- B-segregated Ir(111)/TiN(001) coincidence interface, area per solute 1.02 nm², supercell with 16:11 surface cells, rotation angle 4.3°, in-plane strains in TiN of 3.6% and 0.3%: PBEsol (remark: the same calculation in r2SCAN missed its lab check; an idealized interface, with no sites tried inside the TiN) ΔW<sub>sep</sub> per solute atom (Rice-Wang), solute on the Ir fracture surface, negative for embrittlement 1.37 eV
- P at the Cu(001)/TiN(001) coincidence interface, area per solute 0.83 nm², supercell with 13:9 surface cells, rotation angle 33.7°, in-plane strains in TiN of 1.5% and 1.5%: r2SCAN (remark: this method missed its lab check; an idealized interface, with no sites tried inside the TiN) ΔW<sub>sep</sub> per solute atom (Rice-Wang), solute on the TiN fracture surface, negative for embrittlement 0.78 eV, change in interfacial work of separation ΔW<sub>sep</sub> per area, solute on the TiN side after fracture 0.15 J/m²
- interstitial C at the coincidence interface of Si-terminated CoSi2(111) with N-terminated WC-type TaN(0001), one solute atom per 0.86 nm², matched at 7:12 surface cells, rotated by 10.9°, TaN strained by -2.2% and -2.2%: PBEsol (remark: the same calculation in r2SCAN missed its lab check; an idealized interface, with no sites tried inside the TaN; it's nearly two separate defects in one place; a lower structure may exist; the clean interface may be only metastable; a lower, rearranged form isn't counted; the conductor would break within itself first; the fracture surfaces are metastable) ΔW<sub>sep</sub> per solute atom (Rice-Wang), solute on the CoSi<sub>2</sub> fracture surface, negative for embrittlement 1.31 eV
- Zr segregant at the Σ11 (113)[1-10] STGB in fcc Rh, solute coverage of one atom per 0.84 nm²: r2SCAN (remark: only its sign was checked against measurements) Rice-Wang embrittlement energy per solute atom, signed negative for embrittlers and positive for cohesion enhancers, solute not redistributed after cleavage -0.03 eV, change in the Griffith work of interfacial separation due to the solute (solute left at the site where cleavage finds it) -0.01 J/m²